Computed values

Compound & Symmetry & Case & Theory & Remark & Result & measured \\
\hline
La2MgO4 & I4/mmm, #139 & -0.8% biaxial strain in the (001) plane & LAK & - & m_e* 0.56 m_e & - \\
V3Ag2La2O10 & I4/mmm, #139 & - & r²SCAN & - & largest on-site spin moment 1.000 μ_B & - \\
Ca3AsSb & Pm-3m, #221 & - & GGA-PBEsol & - & lattice parameter a 5.424 Å; density 3.298 g/cm3; mean NN distance 2.937 Å & - \\
TiHfS2Se2 & C2, #5 & - & GLLB-SC & - & m_e* 1.41 m_e & - \\
Ca4ZnO5 & I4/mmm & - & rigid-ion Morse (force field) & - & elastic modulus C44 51.26 GPa; Poisson's ratio (Voigt–Reuss–Hill average) 0.265; polycrystalline longitudinal elastic wave velocity v_l 7.390 km s⁻¹; v_t (polycrystal) 4.176 km s⁻¹; θ_D^el 589.6 K & - \\
L12 AuCu3 & Pm-3m & +3% uniaxial strain along [001], other dimensions held & AM05 & without LO-TO splitting & ω_max(Γ) 241 cm-1 & - \\
zinc-blende AlAs & - & - & HSE06@PBE & - & theoretical bandgap energy 2.1 eV & band gap 2.2 eV (zinc blende, 300 K) \\
half-Heusler ScPtSb & F-43m & - & GGA-PBEsol & - & average volume per atom 21 Å³ per atom & - \\